Simulation summary

Crystal & System & Method & Remark & Reaction energy from separated reactants to separated products [eV] \\
\hline
Si dangling bond back-bonded to three C atoms near the interface of SiO2 on the polar faces of 4H-SiC (model 3) & 0.6 Å into the 4H-SiC from interface 1, the Si face, (0001), of 4H-SiC against SiO2, total charge 0, reaction: Si• + HF → Si-F + H & LC-ωPBE & one path at one site in one model; not checked against measurements & -0.67 \\
SiO2 on Si0.75Ge0.25(110) with the in-plane lattice parameter of the Si0.75Ge0.25 fixed to that of Si & Si dangling bond (backed by three Si, a centre of the Pb family) near the interface, 0.9 Å into the Si0.75Ge0.25 from interface 1, total charge 0, reaction: Si• + H2 → Si-H + H & r2SCAN+rVV10 & one path at one site in one model; the same calculation in HSE06 missed its lab check & 1.20 \\
near-interface Si dangling bond (back bonds: 2 Si, 1 O) in Al2O3 on Si(001) & 0.6 Å into the Si from interface 1, the upper (001) face of Si against Al2O3, total charge 0, reaction: Si• + HF → Si-F + H & LC-ωPBE & one path at one site in one model; not checked against measurements & -0.01 \\
silicon dangling bond back-bonded to three nitrogen atoms near the interface of Si3N4 on polar Al0.25Ga0.75N faces & 1.0 Å into the amorphous Si3N4 from interface 2, the N face, (000-1), of Al0.25Ga0.75N against Si3N4, total charge 0, reaction: Si• + HCl → Si-Cl + H & HSE06 hybrid DFT & one path at one site in one model; the dangling bond's spin starts on another atom; not checked against measurements & 0.82 \\
trivalent Si center back-bonded to two N atoms and one O atom near the Si(001)/Si2N2O interface & 3.4 Å into the amorphous Si2N2O from interface 2, total charge 0, reaction: Si• + HF → Si-F + H & r2SCAN meta-GGA & one path at one site in one model; an end point may not be fully relaxed; not checked against measurements & -0.01 \\
a Si dangling bond (backed by three N) near the interface of Si3N4 on the polar faces of GaN & 1.0 Å into the amorphous Si3N4 from interface 2, the N face, (000-1), of GaN against Si3N4, total charge 0, reaction: Si• + HF → Si-F + H & HSE06 hybrid DFT & one path at one site in one model; not checked against measurements & -0.65 \\
Ga dangling bond with two As and one O back-bond near the Al2O3/cation-terminated In0.5Ga0.5As(001) interface & 0.5 Å into the In0.5Ga0.5As from interface 1, the upper cation-terminated (001) face of In0.5Ga0.5As against Al2O3, total charge 0, reaction: Ga• + H2 → Ga-H + H & RPBE & one path at one site in one model; not checked against measurements & 1.76 \\
Ge DB with three Ge back bonds near the nitrided-GeO2/Ge(001) interface & 0.9 Å into the Ge from interface 2, total charge 0, reaction: Ge• + H2 → Ge-H + H & r2SCAN meta-GGA & one path at one site in one model; not checked against measurements & 1.76 \\